| compound | symmetry | functional | computed band gap [eV] |
|---|---|---|---|
| Zn₅S₃SeTe | Imm2 | HSE06+D3(BJ) | 2.12 |